Calculated properties

Formula	Symmetry	System	Functional	Bulk modulus B_0 [GPa]
SnInTe	R-3m, No. 166	-	r2SCAN+rVV10	27
Li4Fe3CoAs4	P-42m	-	DFT-r2SCAN	58
VZr3B8	P6/mmm, No. 191	-	DFT-r2SCAN	253
VTi2LiS4	P-3m1, No. 164	-	DFT-r2SCAN	73
TlRb3I4	R-3m, No. 166	-	r2SCAN+rVV10	14
GaCuMn2	P4/mmm, No. 123	-	DFT-r2SCAN	95
VCr4CuOS7	R3m, No. 160	-	DFT-r2SCAN	78
Sc5Ti10N18	C2/m	-	DFT-r2SCAN	208
Ta4O5	P42/nmc, No. 137	-	DFT-r2SCAN	272
Ir2Zn2SrBa3O12	Pn-3m, No. 224	-	DFT-r2SCAN	143
AlCoO3	R3c, No. 161	no spin	r2SCAN+U	263
Mn7Si2O18	P42/mnm, No. 136	-	r2SCAN+U	261
In2ZnSb2Te	P3m1, No. 156	-	r2SCAN+rVV10	41
NbTa2O8	C2/m, No. 12	-	DFT-r2SCAN	194
Cr2Cu2GeO6	C2/m, No. 12	-	r2SCAN+U	145
Mn3TaTi2Ge3	Amm2, No. 38	-	DFT-r2SCAN	132